Calculated properties

According to PBEsol ΔSCF on r2SCAN+rVV10 geometries, a C atom (in C12H9Co2O6; bonded to C and 2 Co, and to 2 Ru of the surface) of reacted dicobalt hexacarbonyl tert-butylacetylene (split into C12H9Co2O6 (on O and Ru) and H (on Ru)) on Ru(0001)-(2×2) with 0.25 ML of O in hcp sites (surface concentration Γ = 0.57 nm⁻²) (remark: not checked against measurements; other products may be lower) has a core-level C 1s binding-energy shift (relative to C bonded to H, C and 2 Co in gaseous CCTBA, after adding the adsorbate-free surface's work function) of -0.88 eV.

According to PBEsol ΔSCF on r2SCAN+rVV10 geometries, a C atom (bonded to 3 H and Si; one of 2 alike) of intact adsorbed SiMe2Cl2 on bare Rh(111) (coverage 1.01 per nm²) (remark: not checked against measurements; at best metastable, as a reacted form is lower; the hole is probably overscreened in this small cell) has a core-level C 1s binding-energy shift (relative to C bonded to 3 H and Si in gaseous SiMe2Cl2, after adding the adsorbate-free surface's work function) of -0.82 eV.

At the HSE06 ΔSCF on r2SCAN+rVV10 geometries level, a C atom (bonded to 3 H and Si; one of 3 alike) of intact adsorbed SiMe3(NMe2) on fluorinated (001)-oriented m-HfO2 slab with 7.6 bridge-bonded F atoms per nm² (surface concentration Γ = 0.95 nm⁻²) (remark: not checked against measurements; one of several forms of this termination; the surface is metastable, as it has a lower form) shows a C 1s BE shift referenced to C attached to 3 H and one Si in TMSDMA vapor of -0.01 eV.

According to HSE06 ΔSCF on r2SCAN+rVV10 geometries, a C atom (in C6H8Ir; bonded to 2 H and 2 C; one of 2 alike) of the adsorbed product of the step O-H* + Ir(MeCp)(chd) → O-Ir(chd)* + MeCpH (chd = 1,3-cyclohexadiene) on α-cristobalite SiO2(101) with 4.9 Q³ silanols/nm² (surface concentration Γ = 0.61 nm⁻²) (remark: not checked against measurements; the product may have lower forms) has a core-level C 1s binding-energy shift (relative to C bonded to 2 H and 2 C in gaseous Ir(MeCp)(chd)) of 0.53 eV.

According to r2SCAN ΔSCF on r2SCAN+rVV10 geometries, a C atom (in C3H9Si; bonded to 3 H and Si; one of 3 alike) of the adsorbed product of the step SiMe3(NMe2) → SiMe3* + NMe2* on bare m-ZrO2(-111) surface (surface concentration Γ = 0.75 nm⁻²) (remark: not checked against measurements; the product may have lower forms) has a C 1s BE shift referenced to C attached to 3 H and one Si in TMSDMA vapor of -0.29 eV.

At the PBEsol ΔSCF on r2SCAN+rVV10 geometries level, a C atom (in a molecule with no bond to the surface; bonded to H and 2 C; one of 5 alike) of intact adsorbed aniline on amorphous Si3N4 with 4.3 NH2 and 4.3 NH per nm² (coverage 0.86 per nm²) (remark: not checked against measurements; one small patch, and a learned potential made the glass; the surface is metastable, as it has a lower form) shows a C 1s BE shift vs. C bound to H and 2 C in aniline vapor, averaged over 5 such atoms of -1.35 eV.

At the HSE06 ΔSCF on r2SCAN+rVV10 geometries level, a C atom (in C11H10Co2O5; bonded to 3 H and C; one of 3 alike) of the adsorbed product of the step CCTBA → CO* + C11H10Co2O5* (CCTBA dissociates at its Co-C bond) on bare (0001) surface of α-Al2O3 (surface concentration Γ = 0.73 nm⁻²) (remark: not checked against measurements; the product may have lower forms) shows a core-level C 1s binding-energy shift (relative to C bonded to 3 H and C in gaseous CCTBA) of -0.62 eV.

According to r2SCAN ΔSCF on r2SCAN+rVV10 geometries, a C atom (in C11H10Co2O5; bonded to O and Co, and to 4 W of the surface) of the adsorbed product of the step CCTBA → CO* + C11H10Co2O5* (CCTBA dissociates at its Co-C bond) on clean W(110) (surface concentration Γ = 0.88 nm⁻²) (remark: not checked against measurements; the product may have lower forms) has a core-level C 1s binding-energy shift (relative to C bonded to O and Co in gaseous CCTBA, a mean over 6 such atoms, after adding the adsorbate-free surface's work function) of -3.83 eV, an initial-state part of the C 1s shift (relative to C bonded to O and Co in gaseous CCTBA, a mean over 6 such atoms, after adding the adsorbate-free surface's work function) of -0.41 eV and a final-state (screening) part of the C 1s shift (relative to C bonded to O and Co in gaseous CCTBA, a mean over 6 such atoms, after adding the adsorbate-free surface's work function) of -3.42 eV.

At the PBEsol ΔSCF on r2SCAN+rVV10 geometries level, a C atom (in C6H14N; bonded to H, N and 2 C; one of 2 alike) of the adsorbed product of the step SiH3(NiPr2) → SiH3* + NiPr2* on clean Cu(111) (surface concentration Γ = 1.14 nm⁻²) (remark: not checked against measurements; the product may have lower forms) shows a core-level C 1s binding-energy shift (relative to C bonded to H, N and 2 C in gaseous SiH3(NiPr2), after adding the adsorbate-free surface's work function) of -1.40 eV.

At the r2SCAN ΔSCF on HSE06 geometries level, a C atom (bonded to 2 C at 1.64 to 1.65 Å and 1 Si at 1.82 Å; 0.7 Å from the defect's centre; 1.2 Å into the 4H-SiC from the interface) at a Si vacancy (charge -2; 0.7 Å into the 4H-SiC from the interface) in a stack of 4H-SiC(11-20)/SiO2 interface structure (remark: atoms' shifts narrowly missed their lab check; one small model of the interface; atoms move off their sites; not converged with the cell's size) shows a C 1s binding energy shift with respect to the same atom without the defect of -1.15 eV.

According to PBEsol ΔSCF on r2SCAN+rVV10 geometries, a C atom (bonded to H and 2 C; one of 3 alike) of intact adsorbed aniline on unpassivated silicon (100) in the p(2×2) tilted-dimer structure (surface concentration Γ = 0.85 nm⁻²) (remark: not checked against measurements; less sure, as electrons probably drifted into a level that the hole pulls down) has a C 1s BE shift vs. C bound to H and 2 C in aniline vapor, averaged over 3 such atoms of -0.37 eV.

According to HSE06 ΔSCF on r2SCAN geometries, Mg on Si's site next to P on Si's site in 4H-SiC in P63mc (4H polytype, charge -1, on the Si site with 4 C at 1.88 to 1.89 Å, atom: C with 1 P at 1.73 Å, 2 Si at 1.85 to 1.86 Å and 1 Mg at 2.11 Å, 1.7 Å from the defect) (remark: such values missed their lab check) has a C 1s BE shift referenced to the same crystallographic site in the pristine host of -0.78 eV and a C 1s binding energy minus its site-averaged value in the defect-free lattice of -0.81 eV.